{"compound": "Ca2Mo3O8", "space_group": "P63mc", "method": "r²SCAN+U", "elastic tensor component C11 [GPa]": 223, "elastic tensor component C12 [GPa]": 132, "elastic tensor component C13 [GPa]": 87.6, "elastic tensor component C33 [GPa]": 123, "elastic tensor component C44 [GPa]": 29.4}
{"compound": "27R-SiC", "space_group": "R3m", "method": "r2SCAN", "elastic tensor component C11 [GPa]": 525, "elastic tensor component C12 [GPa]": 109, "elastic tensor component C13 [GPa]": 51.2, "elastic tensor component C33 [GPa]": 575, "elastic tensor component C44 [GPa]": 173, "elastic tensor component C14 [GPa]": 6.1}
{"compound": "MgFeV(P2O7)2", "space_group": "P1", "method": "r²SCAN+U", "elastic tensor component C24 [GPa]": 15.2, "elastic tensor component C25 [GPa]": 5.3, "elastic tensor component C26 [GPa]": 1.0, "elastic tensor component C34 [GPa]": 9.7, "elastic tensor component C35 [GPa]": 10.4, "elastic tensor component C36 [GPa]": 11.4}
{"compound": "CsCo(SO4)2", "space_group": "P-1", "method": "r²SCAN+U", "elastic tensor component C44 [GPa]": 19.3, "elastic tensor component C55 [GPa]": 20.3, "elastic tensor component C66 [GPa]": 31.0, "elastic tensor component C14 [GPa]": 0.6, "elastic tensor component C15 [GPa]": -2.9, "elastic tensor component C16 [GPa]": 3.5}
{"compound": "MgFeF4", "space_group": "Cmmm", "method": "r²SCAN+U", "elastic tensor component C11 [GPa]": 219, "elastic tensor component C12 [GPa]": 27.0, "elastic tensor component C13 [GPa]": 66.7, "elastic tensor component C22 [GPa]": 201, "elastic tensor component C23 [GPa]": 97.4, "elastic tensor component C33 [GPa]": 176}
{"compound": "ordered BaIrGe0.5Si0.5", "space_group": "P4mm", "method": "r²SCAN+rVV10", "elastic tensor component C11 [GPa]": 131, "elastic tensor component C12 [GPa]": 36.0, "elastic tensor component C13 [GPa]": 14.6, "elastic tensor component C33 [GPa]": 27.5, "elastic tensor component C44 [GPa]": 9.3, "elastic tensor component C66 [GPa]": 67.7}
{"compound": "C16H4F10N4", "space_group": "P-1", "method": "r²SCAN+rVV10", "elastic tensor component C44 [GPa]": 10.0, "elastic tensor component C55 [GPa]": 11.9, "elastic tensor component C66 [GPa]": 13.6, "elastic tensor component C14 [GPa]": 1.2, "elastic tensor component C15 [GPa]": -0.9, "elastic tensor component C16 [GPa]": -2.4}
{"compound": "VO(AsO4)", "space_group": "P2_1/c", "method": "r2SCAN", "elastic tensor component C11 [GPa]": 212, "elastic tensor component C12 [GPa]": 7.9, "elastic tensor component C13 [GPa]": 8.9, "elastic tensor component C22 [GPa]": 39.2, "elastic tensor component C23 [GPa]": 18.2, "elastic tensor component C33 [GPa]": 203}
{"compound": "La4Cu6MnS10", "space_group": "P-1", "method": "r2SCAN", "elastic tensor component C44 [GPa]": 45.0, "elastic tensor component C55 [GPa]": 35.1, "elastic tensor component C66 [GPa]": 45.9, "elastic tensor component C14 [GPa]": 0.7, "elastic tensor component C15 [GPa]": 2.6, "elastic tensor component C16 [GPa]": -2.1}
{"compound": "Mn4SnO8", "space_group": "C2/m", "method": "r²SCAN+U", "elastic tensor component C11 [GPa]": 159, "elastic tensor component C12 [GPa]": 53.5, "elastic tensor component C13 [GPa]": 17.3, "elastic tensor component C22 [GPa]": 315, "elastic tensor component C23 [GPa]": 54.8, "elastic tensor component C33 [GPa]": 121}
{"compound": "LaPt4Al6", "space_group": "P-6m2", "method": "r2SCAN", "elastic tensor component C11 [GPa]": 223, "elastic tensor component C12 [GPa]": 114, "elastic tensor component C13 [GPa]": 112, "elastic tensor component C33 [GPa]": 230, "elastic tensor component C44 [GPa]": 65.6}
{"compound": "IrAu2Zn5", "space_group": "I4/mmm", "method": "r2SCAN", "elastic tensor component C11 [GPa]": 210, "elastic tensor component C12 [GPa]": 107, "elastic tensor component C13 [GPa]": 134, "elastic tensor component C33 [GPa]": 171, "elastic tensor component C44 [GPa]": 70.0, "elastic tensor component C66 [GPa]": 35.7}
{"compound": "Y3Au7Sn3", "space_group": "P6_3/m", "method": "r2SCAN", "elastic tensor component C11 [GPa]": 136, "elastic tensor component C12 [GPa]": 101, "elastic tensor component C13 [GPa]": 69.6, "elastic tensor component C33 [GPa]": 118, "elastic tensor component C44 [GPa]": 30.2}
{"compound": "MnVWO6", "space_group": "P-1", "method": "r²SCAN+U", "elastic tensor component C45 [GPa]": -1.3, "elastic tensor component C46 [GPa]": -0.8, "elastic tensor component C56 [GPa]": -3.2}
{"compound": "LaMg11Al", "space_group": "C2/m", "method": "r2SCAN", "elastic tensor component C11 [GPa]": 85.7, "elastic tensor component C12 [GPa]": 17.6, "elastic tensor component C13 [GPa]": 21.1, "elastic tensor component C22 [GPa]": 83.6, "elastic tensor component C23 [GPa]": 29.3, "elastic tensor component C33 [GPa]": 81.3}
{"compound": "FePd4PtP", "space_group": "P4/mmm", "method": "r2SCAN", "elastic tensor component C11 [GPa]": 270, "elastic tensor component C12 [GPa]": 182, "elastic tensor component C13 [GPa]": 138, "elastic tensor component C33 [GPa]": 300, "elastic tensor component C44 [GPa]": 70.7, "elastic tensor component C66 [GPa]": 115}
{"compound": "RbBrF6", "space_group": "R-3m", "method": "r2SCAN", "elastic tensor component C11 [GPa]": 36.0, "elastic tensor component C12 [GPa]": 14.0, "elastic tensor component C13 [GPa]": 6.7, "elastic tensor component C33 [GPa]": 38.4, "elastic tensor component C44 [GPa]": 3.8, "elastic tensor component C14 [GPa]": -0.1}
{"compound": "MnIn2Cr2S6", "space_group": "C2/m", "method": "r2SCAN", "elastic tensor component C11 [GPa]": 123, "elastic tensor component C12 [GPa]": 39.6, "elastic tensor component C13 [GPa]": 53.5, "elastic tensor component C22 [GPa]": 115, "elastic tensor component C23 [GPa]": 45.1, "elastic tensor component C33 [GPa]": 108}
{"compound": "Au3Sb2", "space_group": "R-3m", "method": "r2SCAN", "elastic tensor component C11 [GPa]": 133, "elastic tensor component C12 [GPa]": 70.6, "elastic tensor component C13 [GPa]": 91.2, "elastic tensor component C33 [GPa]": 107, "elastic tensor component C44 [GPa]": 50.2, "elastic tensor component C14 [GPa]": -32.2}
{"compound": "rock-salt TbS", "method": "r2SCAN", "elastic tensor component C11 [GPa]": 257, "elastic tensor component C12 [GPa]": 27.8, "elastic tensor component C44 [GPa]": 24.4}
{"compound": "SrLaN4", "space_group": "C2", "method": "r2SCAN", "elastic tensor component C11 [GPa]": 153, "elastic tensor component C12 [GPa]": 59.6, "elastic tensor component C13 [GPa]": 55.2, "elastic tensor component C22 [GPa]": 133, "elastic tensor component C23 [GPa]": 68.8, "elastic tensor component C33 [GPa]": 124}
{"compound": "TiNiRhSn", "space_group": "F-43m", "method": "r2SCAN", "elastic tensor component C11 [GPa]": 179, "elastic tensor component C12 [GPa]": 178, "elastic tensor component C44 [GPa]": 56.3}
{"compound": "BaYAgSe3", "space_group": "P2_1/m", "method": "r²SCAN+rVV10", "elastic tensor component C11 [GPa]": 57.9, "elastic tensor component C12 [GPa]": 31.9, "elastic tensor component C13 [GPa]": 32.5, "elastic tensor component C22 [GPa]": 100, "elastic tensor component C23 [GPa]": 30.7, "elastic tensor component C33 [GPa]": 86.9}
{"compound": "NdB3O6", "space_group": "C2/c", "method": "r2SCAN", "elastic tensor component C44 [GPa]": 97.0, "elastic tensor component C55 [GPa]": 98.2, "elastic tensor component C66 [GPa]": 54.7, "elastic tensor component C15 [GPa]": 42.7, "elastic tensor component C25 [GPa]": 31.8, "elastic tensor component C35 [GPa]": 40.3}